Simulation summary

ZnBe3Se4 (space group Pmn21) | DFT (r2SCAN) | formation energy from the elements: -0.90 eV atom⁻¹
scandium oxyiodide (ScOI) (space group Pmmn, no. 59) | hybrid DFT (HSE06) | V/N: 25.1 Å³ per atom
Sr3P2O (space group P4/mbm), (210) surface | r2SCAN+rVV10 (remark: may be polar) | specific surface energy: 1.02 J/m^2
BiY3O6 (space group Ia-3, no. 206), neutral Bi vacancy | DFT (r2SCAN) | net moment change per monovacancy (ΔM_vac): 1 μ_B